First-principles data

Q: What does r²SCAN give for interstitial H in Pd2Si (space group P-62m) (another low site, H next to 3 Pd and 1 Si, 1.66 Å from the nearest ideal Pd site) (remark: not checked against measurements)?
A: The energy relative to the most stable r2SCAN site (H with 4 Pd neighbors) excluding zero-point energy is 0.04 eV.

Q: What does RPBE on rescaled r²SCAN geometries give for interstitial P in TiSi2 (space group Fddd) (another low site, P takes a site of Si and pushes that atom out, P next to 5 Si and 5 Ti, host Si displaced off the lattice sites, 0.21 Å from the nearest ideal Si site) (remark: not checked against measurements; a lower, broken-up form of the interstitial isn't counted)?
A: The relative energy (above r2SCAN's most stable site, which has P next to 4 Si and 4 Ti, host Si displaced off the lattice sites; without zero-point energy) is -0.01 eV.